According to r²SCAN+rVV10, B2Ba2S6Sr (space group C2/m, monoclinic) (at 300 K) has a cutoff frequency for 50% of the phonon heat transport in 100 nm grains of 40 cm⁻¹ and a cutoff frequency for 90% of the phonon heat transport in 100 nm grains of 150 cm⁻¹.

According to r2SCAN meta-GGA, Nb3O6Zr (space group R-3, rhombohedral) (at 300 K) has a cutoff frequency for 50% of the phonon heat transport in 100 nm grains of 77 cm⁻¹ and a cutoff frequency for 90% of the phonon heat transport in 100 nm grains of 200 cm⁻¹.

According to r²SCAN+rVV10, CdPtCl6 (space group P-31c) (at 300 K) has a cutoff frequency for 50% of the phonon heat transport in 100 nm grains of 32 cm⁻¹ and a cutoff frequency for 90% of the phonon heat transport in 100 nm grains of 69 cm⁻¹.

At the r2SCAN meta-GGA level, BaO9TeW2 (space group P21, monoclinic) (at 300 K) shows a cutoff frequency for 50% of the phonon heat transport in 100 nm grains of 45 cm⁻¹ and a cutoff frequency for 90% of the phonon heat transport in 100 nm grains of 309 cm⁻¹.

At the r2SCAN meta-GGA level, LaBN2 (space group P-1) (at 300 K) shows a cutoff frequency for 50% of the phonon heat transport in 100 nm grains of 73 cm⁻¹ and a cutoff frequency for 90% of the phonon heat transport in 100 nm grains of 238 cm⁻¹.

According to r2SCAN meta-GGA, P2S6Zr (space group P42/m, tetragonal) (at 600 K) has a cutoff frequency for 50% of the phonon heat transport in 100 nm grains of 41 cm⁻¹ and a cutoff frequency for 90% of the phonon heat transport in 100 nm grains of 160 cm⁻¹.

At the r2SCAN meta-GGA level, SrTiGe2O7 (space group C2) (at 600 K) shows a cutoff frequency for 50% of the phonon heat transport in 100 nm grains of 93 cm⁻¹ and a cutoff frequency for 90% of the phonon heat transport in 100 nm grains of 343 cm⁻¹.

At the r²SCAN+rVV10 level, Ho2MgSe4 (space group Fd-3m, cubic) (at 600 K) shows a cutoff frequency for 50% of the phonon heat transport in 100 nm grains of 39 cm⁻¹ and a cutoff frequency for 90% of the phonon heat transport in 100 nm grains of 105 cm⁻¹.

According to r2SCAN meta-GGA, Cd2IP3 (space group C2/c, monoclinic) (at 300 K) has a cutoff frequency for 50% of the phonon heat transport in 100 nm grains of 49 cm⁻¹ and a cutoff frequency for 90% of the phonon heat transport in 100 nm grains of 163 cm⁻¹.

According to r²SCAN+U, CrInMgO4 (space group P4122, tetragonal) (at 600 K) has a cutoff frequency for 50% of the phonon heat transport in 100 nm grains of 75 cm⁻¹ and a cutoff frequency for 90% of the phonon heat transport in 100 nm grains of 201 cm⁻¹.

According to r²SCAN+rVV10, PtGeS4 (space group C2/m) (at 600 K) has a cutoff frequency for 50% of the phonon heat transport in 100 nm grains of 81 cm⁻¹ and a cutoff frequency for 90% of the phonon heat transport in 100 nm grains of 160 cm⁻¹.

At the r2SCAN meta-GGA level, CoCr4InSe8 (space group F-43m, cubic) (at 300 K) shows a cutoff frequency for 50% of the phonon heat transport in 100 nm grains of 49 cm⁻¹ and a cutoff frequency for 90% of the phonon heat transport in 100 nm grains of 141 cm⁻¹.